First-principles data

## Ta5B12 in R-3m
r²SCAN results
bulk modulus: 291 GPa

## InGaAsP in I2_12_12_1
HSE06 results
calculated band gap: 1.33 eV

## Be8GeSi2As2Se7 in Pmm2
Boltzmann equation in r2SCAN results
share of the lattice thermal conductivity that is tunnelling between modes at 300 K by the Boltzmann equation in r2SCAN: 0.37 %
ratio of the best direction's lattice thermal conductivity to the worst's at 300 K by the Boltzmann equation in r2SCAN: 2.12
lattice thermal conductivity in its worst direction at 300 K by the Boltzmann equation in r2SCAN: 29.38 W/(m K)
mean width of the phonons, as a share of their frequency, at 300 K by the Boltzmann equation in r2SCAN: 0.28 %
mean lattice thermal conductivity in r2SCAN at 300 K: 50.9 W/(m K)

## mercuric fluorosilicate in R-3
HSE06 with spin-orbit coupling where it matters results
mean electron mass: 0.70 electron masses